First-principles data

compound & case & method & remark & principal ⁴⁵Sc hyperfine value (smallest in size) [MHz] & principal ⁴⁵Sc hyperfine value (middle in size) [MHz] & principal ⁴⁵Sc hyperfine value (largest in size) [MHz] & core-polarization part of the isotropic ⁴⁵Sc hyperfine coupling [MHz] \\
\hline
wurtzite GaN & (Fe_Ga–Sc_Ga) defect complex, charge +1, spin 2, about C1 symmetry, nucleus: Sc with 4 N at 2.04 to 2.13 Å, part of the defect, 3.2 Å from the atom with the most spin & HSE06 & transition-metal guests' couplings missed their lab check & 0.80 & 2.15 & 3.64 & -0.01 \\